Calculations on O vacancy in low-density a-InGaZnO₄ (density 5.24 g/cm³) with HSE06 + transition-state theory with r2SCAN prefactors (remark: a learned potential made the glass; not checked against measurements) yield a standard deviation among samples of the activation energy of the defect diffusivity D, charge +2, 100 to 400 °C of 0.25 eV.